[r²SCAN] Cd₂P₃I in No. 15: dE_g/dP = 20.3 meV/GPa, calculated band gap volume deformation potential = -1.04 eV, calculated volume deformation potential of the minimum direct band gap = -1.17 eV, hydrostatic bulk modulus = 51.4 GPa
[r²SCAN] Fe₃RuPt₁₂ in No. 123: V/N = 14.8 A^3/atom